Simulation summary

| formula | space group | case | theory | remark | calculated minimum direct band gap [eV] | experiment |
|---|---|---|---|---|---|---|
| Ag2CaSrCl6 | R3 | - | HSE06 | - | 4.090 | - |
| ZnS | P63mc | at 2.5 GPa | HSE06 | - | 3.550 | ZnS (β, F-43m) at ambient pressure: band gap 3.6 eV (0 K) |
| SrBiBO4 | C2/m | - | M05-2X | - | 7.586 | - |
| Ag2InAlS2Se2 | P1 | - | optPBE-vdW | - | 0.745 | - |
| Li2LaScTe4 | P2/m | using the Li2LaYTe4 cell parameters | HSE06 | - | 1.657 | - |
| LaScSe3 | Pnma | - | DD-RSH-CAM | - | 2.618 | - |
| hexagonal-diamond Ge | P63/mmc | - | B3LYP | - | 0.878 | - |
| ordered Sn0.125Si0.875C | R3m | - | LC-ωPBE+SOC | - | 8.205 | - |
| RbO2Cl | Cmcm | on the lattice of KO2Cl | r2SCAN | - | 3.314 | - |
| S | Cmme | at 2 GPa | rVV10 | - | 0.505 | - |
| 4H-SiC | P63mc | - | evGW0@r²SCAN | - | 4.575 | SiC (3C, F-43m): smallest direct gap 5.8 eV (X5v-X1c critical point transition, assigned with band calculation, reflectivity) |
| MgCdZn2Te4 | R3m | - | r2SCAN | - | 1.421 | - |
| K2NaLiS2 | P-4m2 | - | PBEsol | - | 2.830 | - |
| pyrochlore Lu2Ti2O7 | - | at 4.5 GPa | HSEsol | - | 4.311 | - |
| HfPtSi | F-43m | - | PBEsol | - | 2.141 | - |
| AgHS | Aem2 | +0.75% biaxial strain in the (100) plane | SCAN | - | 2.770 | - |
| CaAg2SnSe4 | I-4 | - | evGW0@r²SCAN | - | 1.628 | - |
| Mg2CdHg4S7 | R3m | - | HSE06 | - | 1.117 | - |
| ordered Al0.25Ga0.75O | C2 | - | DD-r²SCANH | - | 4.513 | - |
| Cu2GeSTeSe | P21 | using the Cu2SnSTeSe cell parameters | PBEsol | doubtful: the gap is so narrow that the bands may be crossed or inverted | 0.106 | - |
| SnPbGe4S2Te4 | Cm | +3% biaxial (001) strain at constant perpendicular cell length | optB88-vdW | - | 0.796 | - |
| spinel Mg2GeO4 | - | - | mBJ | - | 5.373 | Mg2GeO4 (spinel, Fd-3m): optical gap 5.1 eV (film, spectroscopic ellipsometry) |
| InGa3P2As2 | P3m1 | at 2 GPa | HSE06 | - | 1.441 | - |
| ordered MgS0.5Se0.5 | P-4m2 | (100) biaxial strain, ε = +1.5% | TASK | - | 4.881 | - |